Calculated properties

| Formula | Symmetry | System | Functional | Remark | Result |
|---|---|---|---|---|---|
| K₂Ag₄BiAs | Pmm2 | - | GGA-PBEsol | - | lowest q = 0 optical phonon frequency ν_opt (minus sign if imaginary) 42.15 cm^-1 |
| bridgmanite (magnesium metasilicate) | - | - | GGA-PBEsol | - | lowest q = 0 optical phonon frequency ν_opt (minus sign if imaginary) 173.3 cm^-1 |
| ScInSe3 | P21/m | - | r2SCAN meta-GGA | - | lowest q = 0 optical phonon frequency ν_opt (minus sign if imaginary) 26.61 cm^-1; average electronic part of the relative permittivity 6.630; n_avg (long-wavelength limit, mean over directions) 2.575 |
| LaAuCo₂ | R3m | - | r2SCAN meta-GGA | - | lowest q = 0 optical phonon frequency ν_opt (minus sign if imaginary) 75.76 cm^-1 |
| NbCrN | P4/nmm | -1% [001] uniaxial strain | MACE-MPA-0 (machine-learned potential) | - | lowest q = 0 optical phonon frequency ν_opt (minus sign if imaginary) 115.5 cm^-1 |
| MgCdTeS | Pm | under +1.8% shear between [001] and [010] | r2SCAN meta-GGA | - | lowest q = 0 optical phonon frequency ν_opt (minus sign if imaginary) 26.11 cm^-1 |
| 4H-tin disulfide | - | - | rev-vdW-DF2 | - | lowest q = 0 optical phonon frequency ν_opt (minus sign if imaginary) 31.67 cm^-1 |
| GaAl₃N₃P | Amm2 | - | GGA-PBEsol | - | lowest q = 0 optical phonon frequency ν_opt (minus sign if imaginary) 94.80 cm^-1 |
| CdZn3Se4 | P-4m2 | +1.5% biaxial strain in the (110) plane | CHGNet 0.3.0 (machine-learned potential) | - | lowest q = 0 optical phonon frequency ν_opt (minus sign if imaginary) 20.48 cm^-1 |
| YAuIn₅ | P4/mmm | - | PET-OMAD-S (machine-learned potential) | - | lowest q = 0 optical phonon frequency ν_opt (minus sign if imaginary) 51.77 cm^-1 |
| Al₃BN₂P₂ | P4̄m2 | P = 4 GPa | GGA-PBEsol | - | lowest q = 0 optical phonon frequency ν_opt (minus sign if imaginary) 146.2 cm^-1; Tr(κ_L)/3 at 300 K 95.44 W/mK; κ_lat ⊥ c at 300 K 111.0 W/mK; c-axis lattice thermal conductivity at 300 K 64.22 W/mK; mean κ_lat of the monoisotopic crystal at T = 300 K 96.35 W/mK |
| alpha-bismuth ferrite | - | ε_biax = -2% in the (101̄0) plane | r2SCAN meta-GGA | - | lowest q = 0 optical phonon frequency ν_opt (minus sign if imaginary) 77.83 cm^-1 |
| LiHgBr₃ | C2/m | ε_biax = +0.5% in the (001) plane | rVV10 | - | lowest q = 0 optical phonon frequency ν_opt (minus sign if imaginary) 14.61 cm^-1 |
| AuCu₄Sb | F4̄3m | - | PET-OMat-S (machine-learned potential) | - | lowest q = 0 optical phonon frequency ν_opt (minus sign if imaginary) 36.72 cm^-1 |
| MnCu4In | F-43m | +2% uniaxial strain along [110] | GGA-PBEsol | - | lowest q = 0 optical phonon frequency ν_opt (minus sign if imaginary) 74.95 cm^-1 |
| RbCu₃Se₂ | P3̄m1 | - | DFT-LDA | doubtful: it relaxed to a cell whose proportions differ from the given one's by over 8% | lowest q = 0 optical phonon frequency ν_opt (minus sign if imaginary) 68.18 cm^-1 |
| Cu2Al3 | P-3m1 | on the lattice of Ru2Al3 | HSE06 hybrid DFT | - | lowest q = 0 optical phonon frequency ν_opt (minus sign if imaginary) 115.4 cm^-1 |
| Pb₄CGe₃ | Amm2 | - | GGA-PBEsol | - | lowest q = 0 optical phonon frequency ν_opt (minus sign if imaginary) 21.41 cm^-1 |
| HfTaSi2 | P4/mmm | - | GGA-PBEsol | - | lowest q = 0 optical phonon frequency ν_opt (minus sign if imaginary) 133.9 cm^-1 |
| HfZr₃I₈ | R3m | - | HSE06+D3 | - | lowest q = 0 optical phonon frequency ν_opt (minus sign if imaginary) 70.64 cm^-1 |
| ZrW2Si6 | C222 | - | PET-MAD-S 1.6 (machine-learned potential) | - | lowest q = 0 optical phonon frequency ν_opt (minus sign if imaginary) 147.4 cm^-1 |
| Ba₂CoAuN | P4/mmm | P = 3 GPa | PET-OMat-S (machine-learned potential) | - | lowest q = 0 optical phonon frequency ν_opt (minus sign if imaginary) 40.49 cm^-1 |
| Ga₂SeTe₂ | Cc | ε_biax = -0.5% in the (010) plane | r2SCAN meta-GGA | - | lowest q = 0 optical phonon frequency ν_opt (minus sign if imaginary) 42.05 cm^-1; average electronic part of the relative permittivity 8.016; n_avg (long-wavelength limit, mean over directions) 2.831 |
| Cs₂SnClBr₅ | I4mm | - | r2SCAN meta-GGA | - | lowest q = 0 optical phonon frequency ν_opt (minus sign if imaginary) 31.59 cm^-1 |